{"formula": "Sr6RhGa2", "sg": "P31m", "xc": "HSE12s", "density of states within about 0.4 eV of the Fermi level [states/eV per atom]": 0.583}
{"formula": "YAg2GaAl", "sg": "P4/nmm", "case": "(100) slab, 4.1 Å thick", "xc": "r2SCAN", "mean distance to the nearest neighbour [Å]": 2.703, "distance between the film's outermost nuclei [Å]": 2.830, "shortest distance between two atoms [Å]": 2.590}
{"formula": "BaMn2As2O", "sg": "P4/mmm", "case": "neutral As on the Mn site, 24-atom cell, chemical potentials of the pure elements", "xc": "HSE06", "remark": "doubtful: it includes the strain energy of another functional's geometry", "formation energy [eV]": 2.95}
{"formula": "ordered Rb0.6Li0.4I", "sg": "Immm", "xc": "r2SCAN", "volume [Å³ per atom]": 38.8}
{"formula": "Al2SiSe", "sg": "I-42d", "case": "P substituting for Si, 1-in-8 replacement", "xc": "r2SCAN", "substitution energy [eV]": -0.60}
{"formula": "Ta2Nb2Cr3", "sg": "P3m1", "xc": "MS-B86bl", "remark": "doubtful: it includes the strain energy of another functional's geometry", "formation energy [eV per atom]": 0.08}
{"formula": "Zr5Ge3O", "sg": "P63/mcm", "case": "neutral Zr vacancy (8-fold site), 36-atom cell", "xc": "PBEsol", "density of states within about 0.4 eV of the Fermi level [states/eV per atom]": 0.508}
{"formula": "bismuth tungsten oxide (Bi2WO6)", "sg": "P42/mnm", "case": "N substituting for O (2-fold site), 1-in-24 replacement", "xc": "HSE06", "calculated gap between filled and empty levels [eV]": 0.000}
{"formula": "CdSnZnO3", "sg": "P21/m", "xc": "r2SCAN+D3(BJ)", "volume [Å³ per atom]": 13.6}
{"formula": "γ-lithium tetrathiophosphate", "case": "I substituting for S (site 2 of 3), 1-in-16 replacement", "xc": "revPBE0", "calculated gap between filled and empty levels [eV]": 2.199, "net spin moment of the cell [μB]": 1, "largest spin moment on one atom [μB]": 0.272}
{"formula": "Y2Sc2AlN5", "sg": "C2/m", "case": "(100) slab, 4.7 Å thick", "xc": "r2SCAN", "remark": "doubtful", "work function [eV]": 3.00}
{"formula": "AlB2-type chromium diboride", "case": "(11-20) slab, 4.4 Å thick", "xc": "PBEsol", "density of states within about 0.2 eV of the Fermi level [states/eV per atom]": 0.531, "spin polarisation near the Fermi level [%]": 20.96, "largest spin moment on one atom [μB]": 0.410}
{"formula": "Ni2AuZn", "sg": "Pmmn", "case": "(100) surface, 8.5 Å film", "xc": "PBEsol+DMFT", "remark": "doubtful: the cells may differ in a second way, such as a distortion that only some of them made, so their differences needn't come from the stated change", "mass enhancement of the quasiparticles": 2.163}
{"formula": "SnGe2", "sg": "Cmcm", "case": "(110) slab, H-capped slab of thickness 8.2 Å", "xc": "MS0", "calculated band gap [eV]": 1.24}
{"formula": "Ag2TlAsS4", "sg": "I222", "case": "(100) slab, 10.0 Å thick", "xc": "rSCAN", "remark": "doubtful: the cells may differ in a second way, such as a distortion that only some of them made, so their differences needn't come from the stated change", "electron affinity [eV]": 4.20}
{"formula": "CsKS", "sg": "P4/nmm", "case": "(100) surface, 12.6 Å film", "xc": "PET-MAD-S 1.6+D3(BJ) (machine-learned potential)", "surface energy [J/m²]": 0.39}
{"formula": "Nb5Se2", "sg": "I4/mmm", "case": "Ta substituting for Nb (8-fold site), 1-in-25 replacement", "xc": "HSE06+D3(BJ)", "density of states within about 0.4 eV of the Fermi level [states/eV per atom]": 0.543}
{"formula": "Ti2FeCoSb2", "sg": "R3m", "case": "neutral Sb-site vacancy (next to 1 Co and 3 Fe), 24-atom simulation cell", "xc": "r2SCAN", "remark": "doubtful", "mean outward shift of the defect site's first shell of neighbours [Å]": -0.266, "largest shift of a host atom [Å]": 0.426}
{"formula": "CsCuAs", "sg": "C2/m", "xc": "vdW-DF-cx", "density of states within about 0.2 eV of the Fermi level [states/eV per atom]": 0.676}
{"formula": "Ti4Ru5Ga", "sg": "P4/mmm", "case": "(110) slab, 8.6 Å thick", "xc": "PET-OMat-S (machine-learned potential)", "surface energy [J/m²]": 2.37}
{"formula": "CaTiN2", "sg": "Pmmn", "case": "(100) slab, 9.0 Å thick", "xc": "r2SCAN", "surface energy [J/m²]": 1.36}
{"formula": "ScSe2", "case": "Ti substituting for Sc in a sheet, 1 in 12", "xc": "HISS", "ionization potential [eV]": 6.40}
{"formula": "Nb8Ni", "sg": "I4/mmm", "case": "(110) slab, 6.8 Å thick", "xc": "HSE06", "work function [eV]": 4.62}
{"formula": "In2AlN3", "sg": "P63mc", "case": "neutral Al vacancy, 48-atom cell, from the pure elements", "xc": "r2SCAN+D3(BJ)-ATM", "formation energy [eV]": 8.19}
{"formula": "Ru3Rh2CoAl6", "sg": "C2/m", "case": "Ag substituting for Ru (site 1 of 2), 1 in 6", "xc": "LDA", "remark": "doubtful: it includes the strain energy of another functional's geometry", "substitution energy [eV]": 0.87}
{"formula": "Pd5Ag", "sg": "P4/mmm", "case": "(101) surface, 10.7 Å film", "xc": "PBEsol", "work function [eV]": 4.90}
{"formula": "two-layer pseudowollastonite (monocalcium silicate)", "sg": "C2/c", "case": "Zn substituting for Si (site 2 of 2), 1-in-6 replacement", "xc": "r2SCAN", "substitution energy [eV]": 8.85}
{"formula": "MgHgTeSe", "sg": "Pm", "xc": "HSE06", "remark": "doubtful: it includes the strain energy of another functional's geometry", "energy of mixing from MgHgTe2 and MgHgSe2 in the Pmn21 structure [meV/atom]": 15.80}
{"formula": "In4NP3", "case": "(11-20) slab, with a thickness of about 10 Å", "xc": "PBEsol", "calculated smallest direct gap [eV]": 0.605}
{"formula": "KNbO3", "sg": "Pm", "case": "La substituting for Nb, 1 in 6", "xc": "AM05", "remark": "doubtful: it includes the strain energy of another functional's geometry", "substitution energy [eV]": 4.10}
{"formula": "MgBePb2P4", "sg": "I-4", "xc": "SevenNet-0 (machine-learned potential)", "bulk modulus [GPa]": 52}
{"formula": "Au5SiSb", "sg": "P4/mmm", "case": "neutral interstitial Sb, 28-atom simulation cell", "xc": "LDA", "density of states within about 0.4 eV of the Fermi level [states/eV per atom]": 0.317}